bare Ru(0001), tricarbonyl(2,3-dimethylbutadiene)ruthenium adsorbed on a full inhibitor layer of acetylacetone (enol) (bound by Hacac → C5H7O2* + ½ H2; 2.5 per nm²), 1.57 nm² cell; r2SCAN+rVV10 (remark: it binds more strongly between the inhibitors); shortest H···H distance between the molecule and an inhibitor 2.10 angstrom; h(Ru) of the precursor above the uppermost heavy atom of the unperturbed layer 0.5 angstrom; sum of the Bader net atomic charges over the adsorbed molecule -0.01 e